{"formula": "Ca₅SrZn₄", "sg": "P4/mmm, No. 123", "xc": "BEEF-vdW", "electronic DOS in a window of about ±0.2 eV centered on the Fermi energy [states/eV per atom]": 0.839}
{"formula": "Hf3Pt2NiAl3", "sg": "P31m", "case": "neutral Pt vacancy, 27-atom cell", "xc": "HISS", "electronic DOS in a window of about ±0.4 eV centered on the Fermi energy [states/eV per atom]": 0.217}